Sb-on-Si substitutional center near the interface of SiO2 with the polar basal planes of 4H-SiC, in 4H-SiC at a depth of 1.3 Å from its C-face (000-1) interface with SiO2 (no. 2), 4 C in the site's first shell | r²SCAN (remark: one site in one model; a metastable level in HSE06; includes a wider rearrangement of the stack; not converged with the cell's size; the same calculation in HSE06 missed its lab check) | 0/-1 CTL referenced to the 4H-SiC VBM: 0.48 eV